Simulation summary

Compound & Space group & Functional & Result \\
\hline
FeMnSb$_{2}$ & P-3m1, #164 & GGA-PBE & formation energy 0.0 eV per atom \\
ZnSe$_{2}$ (zinc diselenide) & P-42$_{1}$m, #113 & r2SCAN+D4 & calculated band gap 1.4 eV \\
RhCo$_{3}$ & P6$_{3}$/mmc, #194 & r²SCAN & calculated band gap 0.0 eV \\
Zn$_{2}$AcGeSi & P4/nmm, #129 & r2SCAN+rVV10 & volume 20 Å³ per atom \\